We ran PBEsol on Zr6As2O (C2/m) and found that its net magnetization is 0.00 μB/atom.
When Pd3Bi2P (Cmc2_1) is calculated with r²SCAN, the net magnetization is 0.00 μB/atom.
We ran r²SCAN on full-Heusler Co2VSi and found that its net magnetization is 0.75 μB/atom.
When SrCaTbBiO6 (P-1) is calculated with r²SCAN+rVV10 (remark: 4f moments left out), the net magnetization is 0.00 μB/atom.
When La4Pb3 (I-43d) is calculated with r²SCAN, the net magnetization is 0.00 μB/atom.
When CaGeN2 (R-3m) is calculated with r²SCAN, the net magnetization is 0.00 μB/atom.
We ran PBEsol on PrAl2Si2 (P-3m1) (remark: 4f moments left out) and found that its net magnetization is 0.00 μB/atom.
We ran r²SCAN on NaAuGe (Imm2) and found that its net magnetization is 0.00 μB/atom.
When Sc8FeCu2 (C2/m) is calculated with r²SCAN, the net magnetization is 0.00 μB/atom.
We ran r²SCAN on La3CrSi6O18 (P312) (remark: the magnetic order is undecided) and found that its net magnetization is 0.11 μB/atom.
When La4ScTe5 (R-3m) is calculated with r²SCAN+rVV10, the net magnetization is 0.00 μB/atom.
When Mo3Cr22Ni50 (P1) is calculated with r²SCAN, the net magnetization is 0.00 μB/atom.
When CuZnS2 (I-42d) is calculated with r²SCAN, the net magnetization is 0.00 μB/atom.
We ran r²SCAN+rVV10 on BiBr2F (Immm) and found that its net magnetization is 0.00 μB/atom.
We ran HSE06 on MnV2O5 (Cmcm) and found that its net magnetization is 0.00 μB/atom.
We ran r²SCAN on Ti6CrCo5 (Cmmm) and found that its net magnetization is 0.25 μB/atom.